Al on Ga's site with added H near the interface of amorphous SiO2 on amorphous InGaZnO4 (model 2), 6.4 Å into the amorphous InGaZnO4 from interface 1
functional: r²SCAN
remark: one site in one model; shallow levels aren't counted
thermodynamically stable charge state for all Fermi levels in the gap of amorphous InGaZnO4: 1 e